DFT results

| compound | space group | functional | remark | E_f [eV atom⁻¹] |
|---|---|---|---|---|
| chalcopyrite LiInTe2 | - | PET-OMAD-S (machine-learned potential) | - | -0.58 |
| antiperovskite Co4N | - | LAK | - | 0.09 |
| tetragonal Hf2Zr2VMoNi2 | I4mm | BEEF-vdW | doubtful | -0.20 |
| monoclinic Ca4PI5 | C2/m | PBEsol | - | -1.72 |